First-principles data

compound & space group & case & theory & remark & result \\
\hline
Al3Sc & Pm-3m & L12 structure, under a constant hydrostatic tension of 2 GPa, in shear on (111) along [11-2], other stresses relaxed, stress and strain counted from the hydrostatic state & r2SCAN meta-GGA & - & shortest Al-Al distance (among the unstrained crystal's neighbours, at the highest stress) 2.87 Å; longest Al-Al distance (among the unstrained crystal's neighbours, at the highest stress) 3.29 Å; shortest Al-Sc distance (among the unstrained crystal's neighbours, at the highest stress) 2.87 Å; longest Al-Sc distance (among the unstrained crystal's neighbours, at the highest stress) 3.29 Å \\
PtAl2 & Fm-3m & fluorite-type structure, in compression along [110], other stresses relaxed & r2SCAN meta-GGA & past the first instability in r2SCAN & shortest Al-Al distance (among the unstrained crystal's neighbours, at the highest stress) 2.88 Å; longest Al-Al distance (among the unstrained crystal's neighbours, at the highest stress) 3.28 Å; shortest Pt-Al distance (among the unstrained crystal's neighbours, at the highest stress) 2.54 Å; longest Pt-Al distance (among the unstrained crystal's neighbours, at the highest stress) 2.56 Å \\